| Crystal | Space group | System | Method | Remark | ⁶⁹Ga isotropic hyperfine coupling [MHz] | b(⁶⁹Ga) (axial hf term, A∥ = a + 2b) [MHz] |
|---|---|---|---|---|---|---|
| wurtzite gallium nitride | - | Sc_Ga–N_i center, charge +1, spin 1, about Cs symmetry, nucleus: Ga with 4 N at 1.92 to 1.96 Å, 4.51 Å from the atom with the most spin, mean of 2 alike | r²SCAN on HSE06 geometries | the isotropic part lacks core polarization; in a test radical the isotropic part was over 25% off the all-electron value | 7.49 | 1.09 |
| monoclinic zirconia | P2_1/c, monoclinic | Ga_Zr–Ti_Zr center, charge 0, spin 1/2, about C1 symmetry, nucleus: Ga with 4 O at 1.90 to 1.99 Å, part of the defect, 2.61 Å from the atom with the most spin | r²SCAN on HSE06 geometries | a lower, rearranged state exists; the isotropic part lacks core polarization; in a test radical the isotropic part was over 25% off the all-electron value | -39.1 | 0.50 |
| beta-gallium oxide | C2/m, monoclinic | Fe_Ga–Zn_Ga center, charge +2, spin 3, on the Ga site with 4 O at a mean 1.84 Å and the Ga site with 6 O at a mean 2.00 Å, about C1 symmetry, nucleus: Ga with 4 O at 1.82 to 1.87 Å, 6.59 Å from the atom with the most spin | DD-PBE0 on HSE06 geometries | the ground state is unsure; the isotropic part lacks core polarization | -10.6 | 0.18 |
| 4H-silicon carbide | P6_3mc, hexagonal | Ga_Si–S_C center, 4H polytype, charge 0, spin 1/2, on the hexagonal site of C and the hexagonal site of Si, about C1 symmetry, nucleus: Ga with 3 C at 1.94 to 1.95 Å and 1 S at 2.28 Å, part of the defect, 3.63 Å from the atom with the most spin | DD-PBE0 on HSE06 geometries | may not be the lowest state of this charge; the cell is far too small for this state; sensitive to the k-mesh; rough, as it's sensitive to the k-mesh; the isotropic part lacks core polarization | 4.58 | -0.16 |